Calculated properties

* tetragonal strontium titanium oxide, Ag substitutional on Ti, charge -2, spin 1/2, about Ci symmetry, nucleus: Ag with 6 O at 2.07 to 2.24 Å, part of the defect and with the most spin: PBEsol on HSE06 geometries (remark: transition-metal guests' couplings missed their lab check; some of the distortion may be the host's own; the orbital term is left out, and may be large) a_iso(¹⁰⁷Ag) 44.1 MHz, ¹⁰⁷Ag dipolar hyperfine coupling T (A_∥ = a_iso + 2T) -28.1 MHz
* monoclinic zirconium oxide, Ag substitutional on Zr, charge -2, spin 1/2, about C1 symmetry, nucleus: Ag with 4 O at 2.07 to 2.21 Å, part of the defect and with the most spin: r²SCAN on HSE06 geometries (remark: transition-metal guests' couplings missed their lab check; the orbital term is left out, and may be large) a_iso(¹⁰⁷Ag) 114 MHz, ¹⁰⁷Ag dipolar hyperfine coupling T (A_∥ = a_iso + 2T) 31.4 MHz